First-principles data

DFT-r2SCAN gives Ti2PtB2 in Cmmm a heat of formation of -1.02 eV/atom.
r2SCAN+rVV10 predicts that monoclinic AgCO2 in P21/c, No. 14 has a calculated bandgap energy of 2.67 eV.